Calculated properties

| formula | system | functional | remark | ⟨q$_{Bader}$⟩ of cations in cation layer 1 (surface layer = 1, average of both faces) [e] | ⟨q$_{Bader}$⟩ of cations in cation layer 2 (surface layer = 1, average of both faces) [e] | ⟨q$_{Bader}$⟩ of cations in cation layer 3 (surface layer = 1, average of both faces) [e] | ⟨q$_{Bader}$⟩ of cations in cation layer 4 (surface layer = 1, average of both faces) [e] |
|---|---|---|---|---|---|---|---|
| slab model of the monoclinic HfO$_{2}$ (100) surface (P21/c, free-standing, 8 cation layers) | before adsorption | r²SCAN+rVV10 | not checked against measurements | 2.57 | 2.64 | 2.65 | 2.65 |